First-principles data

GePb3 in Pmmn was studied in TASK, where its density of states within about 0.2 eV of the Fermi level equals 0.197 states/eV per atom. Al5Cu3Pt2 in P4/mmm (+2.4% [110] uniaxial strain) was studied in DFT-HSE06, where its calculated band gap equals 0.00 eV.